Simulation summary

With DFT (r2SCAN), we obtain for an O atom (bonded to 1 In and 2 Ga; 3.90 Å from the defect) at interstitial H (charge -1; as a hydroxyl; nearest metals Ga at 2.4 Å, In at 2.5 Å, Zn at 2.6 Å, In at 2.6 Å and Ga at 3.5 Å) in a-InGaZnO4 obtained at a quenching rate of 3 K ps⁻¹ (remark: such values missed their lab check; a learned potential made the glass; metals trap two of the electrons, and in HSE06 such forms are almost never as stable as charge +1; includes a lasting rearrangement of the glass) a quadrupole coupling C_Q of ¹⁷O of 4.36 MHz and a field-gradient asymmetry η of 0.87.

Calculations on an O atom (bonded to 3 In; 3.59 Å from the defect) at interstitial H (charge +1; as a hydroxyl; nearest metals Zn at 2.7 Å, In at 2.7 Å, In at 2.9 Å, Zn at 3.0 Å and In at 3.2 Å) in indium zinc oxide (amorphous, 2 In per 1 Zn) with LAK on r2SCAN geometries (remark: such values missed their lab check; a learned potential made the glass) yield a quadrupole coupling C_Q of ¹⁷O of 3.17 MHz.

With DFT (r2SCAN), we obtain for an O atom (of a hydroxyl; neighbours Zn at 1.97 Å (which has 4 O), Zn at 2.05 Å (4 O), In at 2.31 Å (5 O); H at 0.986 Å; 0.99 Å from the defect) at interstitial H (charge -1; as a hydroxyl; nearest metals Zn at 2.4 Å, Zn at 2.4 Å, Zn at 2.5 Å, Ga at 2.8 Å and In at 3.0 Å) in amorphous In-Ga-Zn oxide (In:Ga:Zn = 1:1:2) (remark: such values missed their lab check; a learned potential made the glass; it may ionize in a larger cell; metals trap two of the electrons, and in HSE06 such forms are almost never as stable as charge +1) a quadrupole coupling C_Q of ¹⁷O of -5.43 MHz and a field-gradient asymmetry η of 0.44.

Calculations on an O atom (bonded to 2 In, 1 Ga and 1 Zn; 3.95 Å from the defect) at interstitial H (charge -1; as a hydroxyl; nearest metals Zn at 2.5 Å, Ga at 2.5 Å, In at 2.8 Å, Zn at 2.8 Å and In at 3.0 Å) in amorphous 2:2:1 indium-gallium-zinc oxide with LAK on r2SCAN geometries (remark: such values missed their lab check; a learned potential made the glass; metals trap two of the electrons, and in HSE06 such forms are almost never as stable as charge +1) yield a quadrupole coupling C_Q of ¹⁷O of -2.60 MHz.

With LAK on r2SCAN geometries, we obtain for an O atom (bonded to 3 In and 1 Ga; 2.72 Å from the defect) at interstitial H (charge -1; as H on metal; nearest metals In at 1.7 Å, Ga at 2.3 Å, In at 3.0 Å, Ga at 3.2 Å and Ga at 3.2 Å) in indium gallium oxide (amorphous, 3 In per 1 Ga) (remark: such values missed their lab check; a learned potential made the glass; the structure isn't a minimum in HSE06; usually not the lowest form at this charge; includes a lasting rearrangement of the glass) a quadrupole coupling C_Q of ¹⁷O of -2.23 MHz.

With LAK on r2SCAN geometries, we obtain for an O atom (bonded to 2 In and 1 Ga; 3.66 Å from the defect) at an O vacancy (charge 0; the missing O was bonded to 3 In and 1 Ga; nearest metals Ga at 1.5 Å, In at 1.8 Å, In at 2.3 Å, In at 2.8 Å and In at 3.8 Å) in amorphous 4:1:1 indium-gallium-zinc oxide (remark: such values missed their lab check; a learned potential made the glass) a quadrupole coupling C_Q of ¹⁷O of 4.52 MHz.

Calculations on an O atom (bonded to 3 In; 2.89 Å from the defect) at an O vacancy holding two H (charge 0; as two H on metals; the missing O was bonded to 2 In, 1 Ga and 1 Zn; nearest metals Ga at 2.2 Å, Zn at 2.2 Å, In at 2.2 Å, In at 2.3 Å and In at 3.6 Å) in amorphous In-Ga-Zn oxide (In:Ga:Zn = 10:1:1) with HSE06 on r2SCAN geometries (remark: such values missed their lab check; a learned potential made the glass) yield a quadrupole coupling C_Q of ¹⁷O of 3.55 MHz.

Calculations on an O atom (bonded to 1 In and 2 Ga at 1.88 to 2.14 Å) in indium gallium oxide (amorphous, 1 In per 1 Ga) (sample 2, generated by quenching, no defect introduced) with HSE06 on r2SCAN geometries (remark: such values missed their lab check; a learned potential made the glass) yield a quadrupole coupling C_Q of ¹⁷O of 4.89 MHz.